monoclinic calcium vanadium oxide (Ca$_2$VO$_3$) [C2/m], Ti substitutional on vanadium, 1 in 8 | r2SCAN | net spin moment of the cell: 1 μB | largest spin moment on one atom: 2.315 μB